Computed values

Q: What does DD-RSH-CAM give for a gold dopant on a silicon site (Au<sub>Si</sub>) in zinc-blende carborundum?
A: The E<sub>ZPL</sub> (electron capture, initial charge +1) is 1.72 eV, the structural relaxation energy after a defect of charge +1 captures an electron is 0.23 eV, the average vibrational quantum for electron capture by a centre of charge +1 is 81 meV, the lower-bound estimate of the Huang–Rhys parameter S for electron trapping in charge state +1 is 2.9, the classical barrier for nonradiative electron capture in the +1 charge state is 2.37 eV and the peak photon energy emitted if electron capture by the +1 charge state is radiative is 1.49 eV.

Q: What does DD-RSH-CAM give for As on O's site in wurtzite ZnO [P63mc] (remark: this method missed its lab check on levels)?
A: The ZPL energy for hole capture by the -1 charge state is 2.93 eV, the reorganization energy for hole capture by the q = -1 defect is 0.68 eV, the average vibrational quantum for hole capture by a center of charge -1 is 52 meV, the Huang–Rhys factor S (lower bound, hole capture, q = -1) is 13.0, the classical barrier for nonradiative hole capture in charge state -1 is 1.86 eV and the PL band maximum ħω_max for radiative capture of a VBM hole in charge state -1 is 2.25 eV.

Q: What does DD-RSH-CAM give for a zirconium dopant on a dysprosium site (Zr<sub>Dy</sub>) in cubic dysprosium sesquioxide (on the 8a site with 6 O neighbours at a mean 2.28 Å) (remark: a lower state may be missing; this method missed its lab check on levels)?
A: The ZPL energy for hole capture by the 0 charge state is 6.08 eV, the reorganization energy for hole capture by the q = 0 defect is 1.26 eV, the average vibrational quantum for hole capture by a center of charge 0 is 57 meV, the Huang–Rhys factor S (lower bound, hole capture, q = 0) is 22.2, the classical barrier for nonradiative hole capture in charge state 0 is 4.59 eV and the PL band maximum ħω_max for radiative capture of a VBM hole in charge state 0 is 4.81 eV.

Q: What does DD-RSH-CAM give for a zinc interstitial (Zn<sub>i</sub>) in tetragonal barium metatitanate [P4mm, no. 99] (remark: the perfect host is probably unstable at 0 K; a lower state may be missing; this method missed its lab check on levels)?
A: The ZPL energy for hole capture by the +1 charge state is 3.86 eV, the reorganization energy for hole capture by the q = +1 defect is 1.04 eV, the average vibrational quantum for hole capture by a center of charge +1 is 87 meV, the Huang–Rhys factor S (lower bound, hole capture, q = +1) is 11.8, the classical barrier for nonradiative hole capture in charge state +1 is 1.93 eV and the PL band maximum ħω_max for radiative capture of a VBM hole in charge state +1 is 2.83 eV.